Simulation summary

crystal, symmetry, functional, remark, mixing enthalpy with respect to Pmm2 InGaPAs and Pmm2 InAlPAs [meV atom⁻¹]
In2AlGaP2As2, Fmm2, HSE, doubtful: it includes the strain energy of another functional's geometry, 0.729